Computed values

[r²SCAN] SnGe5C2 (R3m): formation enthalpy = 0.5 eV/atom
[GGA-PBEsol] Y3GaAlN5 (R3m): volume = 15 Å3/atom
[r²SCAN] In2GaAsSb2 (P-4m2), under an applied pressure of 8 GPa: volume strain ε_V = -11.33 %
[r²SCAN] Hf2NbC3 (P-3m1): unit-cell parameter a = 3.240 angstrom, unit-cell edge length c = 7.943 angstrom, D_calc = 11.17 g/cm^3, mean nearest-neighbour (NN) spacing = 2.283 angstrom, min. Nb–1NN distance = 2.264 angstrom, largest Nb–ligand distance in the first coordination shell = 2.264 angstrom
[GGA-PBEsol] ZrTaW2Si2 (Fmm2): wavenumber of the lowest-lying optical phonon at the Brillouin zone centre (negative if imaginary) = 93.90 cm⁻¹
[DFT-LDA] V5Pb (Cmmm): near-Fermi-level density of states (DOS, window half-width ≈ 0.2 eV) = 0.929 states/eV per atom
[PET-OMat-S (machine-learned potential)] IrPtRu2Ni4Si4 (I4mm): volume = 13 Å3/atom
[SevenNet-0 (machine-learned potential)] Ba3Ti2O7 (Fmm2), -1.5% uniaxial strain along [010]: strain energy E_s = 1.235 meV atom⁻¹, uniaxial stress σ (positive in tension) = -1.767 GPa
[r2SCAN+D3(BJ)] Sr3Sc2Au2O5Se2 (I4/mmm): m_e* = 0.40 m_e
[r2SCAN+D3(BJ)-ATM] CsNa2BiBr6 (R3): volume = 35 Å3/atom
[GGA-PBEsol] VMnGa2 (F-43m) (remark: without LO-TO splitting): maximum zone-center phonon frequency (no LO-TO splitting) = 264 cm⁻¹
[HSE] SrZnInCd2 (C2): volume = 26 Å3/atom
[SCAN+rVV10] Ba4BiTe2Br (I4/mmm): formation enthalpy = -1.9 eV/atom
[r2SCAN+D3(BJ)] TiTe2 (P63mc): unit-cell parameter a = 3.762 angstrom, unit-cell edge length c = 13.47 angstrom, D_calc = 6.097 g/cm^3, mean nearest-neighbour (NN) spacing = 2.761 angstrom, min. Te–1NN distance = 2.758 angstrom, largest Te–ligand distance in the first coordination shell = 2.766 angstrom [observed: TiTe2 (P-3m1): density = 6.24 g/cm³]
[r²SCAN] TaNbCu3Al3 (P4mm), -3% equibiaxial strain in (001): out-of-plane strain ε_⊥ for the (001) orientation = 3.248 %
[DD-r2SCANH] rock-salt SrO (Fm-3m), +1.6% biaxial strain in the (001) plane, other dimensions held: computed band-gap energy = 6.0 eV [observed: unstrained SrO (Fm-3m): band gap = 5.8 eV]
[r2SCAN+D4] K2CuBi (Cmcm): m_e* = 0.22 m_e
[r2SCAN+D4] La3O4Br (P4/mmm) (remark: doubtful: it includes the strain energy of another functional's geometry): formation enthalpy = -3.6 eV/atom
[DFT-LDA] BaAg3Ge (I4mm): volume = 22 Å3/atom
[PET-OMat-S (machine-learned potential)] MgCd4S3Te2 (I-4m2): G_H = 15.42 GPa, isotropic Young's modulus in the Voigt–Reuss–Hill (VRH) scheme = 41.44 GPa, elastic modulus C11 = 71.09 GPa, elastic modulus C12 = 24.48 GPa, elastic modulus C13 = 37.83 GPa, elastic modulus C33 = 55.22 GPa
[r²SCAN] Pb5SnS4Se2 (P-3m1): unit-cell parameter a = 4.253 angstrom, unit-cell edge length c = 20.85 angstrom, D_calc = 7.327 g/cm^3, mean nearest-neighbour (NN) spacing = 2.996 angstrom
[r²SCAN] SrAg2SiS3Se (P1): volume = 23 Å3/atom
[HSE] Ca2NCl (R-3m) (remark: doubtful: it includes the strain energy of another functional's geometry): formation enthalpy = -1.6 eV/atom
[r²SCAN] Ru8Ga (I4/mmm), lattice parameters set to Cu8Ga values: mean nearest-neighbour (NN) spacing = 2.511 angstrom, average distance from the Ru site to its 12 nearest neighbors = 2.550 angstrom